Calculations on a free-standing ZrO₂ slab (parent phase: polar orthorhombic Pca21, orientation: (111), cation layers: 3) (polar axis along c, 4 H₂O adsorbed on each surface per 46 Å² cell) with r2SCAN+rVV10 (remark: not checked against measurements) yield a deviation of the cation interplanar spacing d_1,2 from its bulk value (planes indexed from the surface with positive polarization charge) of 1.1 % and a deviation of the cation interplanar spacing d_2,3 from its bulk value (planes indexed from the surface with positive polarization charge) of 0.1 %. With r2SCAN+rVV10, we obtain for a free-standing (011) film of 8 cation layers cut from polar orthorhombic (Pca21) HfO2 (polar axis c, with 2 × (O replaced by 2 F) on each face per 37 Å² cell) (remark: not checked against measurements) a deviation of the cation interplanar spacing d_1,2 from its bulk value (planes indexed from the surface with positive polarization charge) of -6.2 %, a deviation of the cation interplanar spacing d_2,3 from its bulk value (planes indexed from the surface with positive polarization charge) of 2.7 %, a deviation of the cation interplanar spacing d_3,4 from its bulk value (planes indexed from the surface with positive polarization charge) of 0.6 %, a deviation of the cation interplanar spacing d_4,5 from its bulk value (planes indexed from the surface with positive polarization charge) of 0.9 %, a deviation of the cation interplanar spacing d_5,6 from its bulk value (planes indexed from the surface with positive polarization charge) of 0.7 % and a deviation of the cation interplanar spacing d_6,7 from its bulk value (planes indexed from the surface with positive polarization charge) of 0.0 %.